DFT results

Calculations on SrO2 (I4/mmm) with PBE0 yield a calculated band gap of 5.4 eV.
With r2SCAN, we obtain for Li2BiNbO6 (P4/m, tetragonal) (remark: doubtful: so small a gap may close between the k-points) a calculated band gap of 0.1 eV.
With r2SCAN, we obtain for NaNb4O5F (P4/mmm) a calculated band gap of 0.0 eV.
Calculations on Ir2Si (P63/mmc, hexagonal) with LDA yield a calculated band gap of 0.0 eV.
Calculations on Zr3Si3N8 (P-6) (-0.8% biaxial strain in the (0001) plane) with TPSS yield a calculated band gap of 2.1 eV.
Calculations on cubic BaTiO3 (Pm-3m, cubic) with HSEsol yield a calculated band gap of 3.2 eV. As measured, BaTiO3 (Pm-3m) has a band gap of 3.41 eV (thermal gap from high-temperature equilibrium conductivity (above 600 C), conductivity minimum vs PO2).
Calculations on RhCo (P-6m2) with PW91 yield a calculated band gap of 0.0 eV.
Calculations on ZrRe2Mo (P2/m, monoclinic) (at 10 GPa) with LAK yield a calculated band gap of 0.0 eV.
With AM05, we obtain for rutile WO2 a calculated band gap of 0.0 eV.
Calculations on ZrSiC2 (R3m, rhombohedral) (+1.6% uniaxial strain along [0001], other dimensions held) with PBE yield a calculated band gap of 1.0 eV.
Calculations on Ge2SeTe (P4/mmm) (at 0.5 GPa) with LAK yield a calculated band gap of 0.0 eV.
Calculations on Mg2SiGeN4 (Pc, monoclinic) (-0.75% biaxial strain in the (010) plane) with PBEsol yield a calculated band gap of 3.5 eV.